Calculations on an isolated slab with 3 metal-atom layers built from bulk P21/c ZrO₂ in the (111) orientation (with 4 × (O replaced by 2 F) on each face per 49 Å² cell) with HSE06 on r²SCAN+rVV10 geometries (remark: not checked against measurements; the k-mesh can miss a band edge) yield a mean IE of the two faces of 10.63 eV, an E_vac − E_CBM averaged over both faces of 4.98 eV and a calculated band gap (counting any surface states) of 5.7 eV.

With r²SCAN+rVV10, we obtain for a free-standing (001) film of 6 cation layers cut from polar orthorhombic (Pca21) HfO2 (polar axis c, bare, faces named by its polarization as cut) (remark: not checked against measurements; the film left that phase as it relaxed, and what it became depends on the search; the k-mesh can miss a band edge) an ionisation energy of the positively polarised face of 7.43 eV, an ionization potential of the negatively polarized surface of 7.43 eV, an electron affinity (EA) on the face with positive polarisation charge of 3.20 eV, an E_vac − E_CBM at the negative polar face of 3.20 eV and a calculated band gap (counting any surface states) of 4.2 eV.

With one-shot HSE06 on r²SCAN+rVV10 orbitals and geometries, we obtain for a polar o-phase (Pca21) Hf₀.₅Zr₀.₅O₂ (011) film with 5 layers of metal ions and vacuum on both sides (polar axis c, Hf and Zr in alternate planes, bare) (remark: this method missed its lab check; it may have no barrier to the lower form; only metastable; the k-mesh can miss a band edge) a bulk-based ionization potential (IP) of the positive polar face of 6.36 eV and an ionization energy from the bulk VBM at the negative polar surface of 7.79 eV.